DFT results

- hydroxylated monoclinic ZrO2(-111), with 4.5 bridging OH per nm², N atom (bonded to 2 C and Hf) of intact adsorbed HfCp(NMe2)3, coverage 0.75 per nm²: r2SCAN on r2SCAN+rVV10 geometries (remark: partly dissociated, with a bond stretched by over 18%; at best metastable, as a reacted form is lower; a bond of the surface opens) Bader charge of N (ground state) -1.28 e, Bader charge of N (with the core hole, counting its charge) -1.20 e, adsorbate's gain of Bader electrons with the core hole (which overstates the charge transfer) 0.19
- tetragonal lead(II) titanate, titanium-site potassium: r2SCAN meta-GGA Bader charge of the K atom (defect charge -1) 0.80 e, Bader charge of the K atom (defect charge -3) 0.78 e
- hafnium zirconate (HfZrO4) (Pc, no. 7), pair made of hafnium-site silicon and an oxygen self-interstitial, polar orthorhombic phase, Hf and Zr in alternate (001) planes, charge -1, spin 1/2, about C1 symmetry, nucleus: O with 2 Zr at 2.03 to 2.18 Å and 1 Hf at 2.12 Å, 4.57 Å from the atom with the most spin: HSE06 hybrid DFT (remark: this charge is never the stable one) net p spin on the atom (in its PAW sphere) 0.015 electrons
- the reaction CH3CH2CCH* → CH3CH2CC* + H* on Co/Si-terminated CoSi2(110): optB88-vdW//rev-vdW-DF2 (remark: not checked against measurements) reaction energy (each species adsorbed separately) 0.94 eV